We ran r²SCAN+rVV10 on the (110) facet of Na4CaBi2 (I-42d, no. 122) (remark: perhaps lowered by a distortion) and found that its surface energy γ is 0.33 J/m2.
We ran DFT (r2SCAN) on the (312) facet of K2HgGeTe4 (I-42m, no. 121) and found that its surface energy γ is 0.27 J/m2.
We ran r²SCAN+rVV10 on the (01-18) facet of CaGe2As2 (R-3m, no. 166) and found that its surface energy γ is 0.58 J/m2.
When the (011) facet of Ta3C (Immm, no. 71) is calculated with r²SCAN+rVV10, the surface energy γ is 3.28 J/m2.
We ran DFT (r2SCAN) on the (100) facet of Sc3Ru4In (Im-3m, no. 229) and found that its surface energy γ is 1.98 J/m2.
We ran DFT (r2SCAN) on the (101) facet of Cu2InBS4 (I-4, no. 82) and found that its surface energy γ is 0.38 J/m2.
We ran DFT (r2SCAN) on the (211) facet of CaTa3ON5 (P1, no. 1) and found that its surface energy γ is 1.44 J/m2.
When the (110) facet of cubic CaIn2S4 is calculated with DFT (r2SCAN), the surface energy γ is 0.44 J/m2.